[DFT (r2SCAN)] tetragonal LaCoGe (P4/nmm, tetragonal): chroma C* = 4, L* value = 71.5, a* (redness/greenness) = 4, b* = -1, lowest principal plasma energy = 1.19 eV, ratio of the second-largest to the largest principal plasma energy = 0.88
[DFT (r2SCAN)] A15 Ti3Au: chroma C* = 12, L* value = 84, a* (redness/greenness) = 1, b* = 12, lowest principal plasma energy = 2.51 eV, ratio of the second-largest to the largest principal plasma energy = 1
[DFT (r2SCAN)] Hf2CoIn (Fm-3m): chroma C* = 7, L* value = 81, a* (redness/greenness) = -4, b* = 6, planar-surface αs = 47 %, luminous transmittance in daylight (10 nm film) = 15 %
[DFT (r2SCAN)] hexagonal V2AlB6 (P6/mmm, hexagonal): chroma C* = 6, L* value = 80, a* (redness/greenness) = -5, b* = 3, lowest principal plasma energy = 3.91 eV, planar-surface αs = 41 %